Calculated properties

We ran r2SCAN+rVV10 on a free-standing (001) film of 8 cation layers cut from tetragonal (P42/nmc) HfO2 (indexed on a 3.6 × 3.6 × 5.2 Å cell, with 2 × (O replaced by 2 F) on each face per 25 Å² cell) (remark: not checked against measurements; it may have no barrier to the lower form; only metastable) and found that its tensile surface stress along the 5.04 Å in-plane lattice vector (compression negative) is -2.05 N/m, its in-plane surface stress normal to the 5.04 Å lattice vector (positive = tensile) is -2.03 N/m and its absolute value of the shear surface stress τxy with x parallel to the 5.04 Å lattice vector is 0.30 N/m.